Simulation summary

non-crystalline In–Ga–Zn oxide with [In]:[Ga]:[Zn] = 2:1:1, O atom (neighbours In at 2.09 Å (which has 5 O), In at 2.13 Å (4 O), In at 2.29 Å (6 O), In at 2.30 Å (6 O); 2.55 Å from the defect) at an O vacancy (charge +2; the missing O was bonded to 3 In; nearest metals In at 2.2 Å, In at 2.5 Å, Ga at 2.7 Å, Zn at 2.7 Å and Zn at 2.8 Å), smeared by 1 eV, energy axis anchored to the peak position measured for ZnO by LAK with a full core hole on r2SCAN geometries (remark: not checked against measurements; a learned potential made the glass; includes a lasting rearrangement of the glass) => peak absorption cross section at the oxygen K edge (1st peak out of 2) 1.04 Mb, maximum cross-section σ_max of O K-edge absorption peak 2 of 2 0.71 Mb
reaction Ru(Me-amd)2(CO)2* → Ru(Me-amd)2(CO)* + CO* on Ru(10-15) precovered with 5.9 CH3 per nm², 1.69 nm² cell, Me-amd: N,N'-dimethylacetamidinate by harmonic transition-state theory on r2SCAN+rVV10//rev-vdW-DF2 (remark: the same calculation in rev-vdW-DF2 missed its lab check on clean surfaces' barriers; the saddle has no imaginary mode on a rigid slab; the layer rearranges into a higher form than its reference, and a lower one may exist; the search may have missed a lower arrangement of the layer; may be too fast, as any rise to the separated fragments isn't counted) => log10 of the reactive sticking coefficient at 300 °C, neglecting site blocking by the layer 0.0
normal Si-Si bond close to the SiO₂/Si₀.₂₅Ge₀.₇₅(001) interface, with the Si₀.₂₅Ge₀.₇₅ relaxed, 0.7 Å from interface 2 on the Si₀.₂₅Ge₀.₇₅ side by TASK (remark: one site in one model; shallow levels aren't counted) => charge state stable throughout the band gap of Si₀.₂₅Ge₀.₇₅ 0.00 e
a bilayer of GaSe-type Ga2SeTe (Te-Ga-Ga-Se from the bottom) on ZrSe2 in AbC AccA stacking, sites lettered from the bottom, anions in capitals, strained to a common lattice by rev-vdW-DF2 (remark: not checked against measurements; rough, as the gap is nearly or fully closed; sensitive to the choice of valence shells) => interlayer gap Δz between the interfacial atomic planes 3.189 Å